Task: estimate the ωB97M-V without VV10//ωB97X-D3(BJ) result for gaseous SnCl2(NH2)2 (name: diamidodichlorotin).
Answer: dipole moment 1.76 D

Q: What does PBE0-D3(BJ)//ωB97X-D3(BJ) give for the gas-phase dissociation Te(OH)(OiPr) → Te(OiPr) + OH (remark: not checked against measurements)?
A: The energy required to break the bond at T = 0 K is 2.76 eV.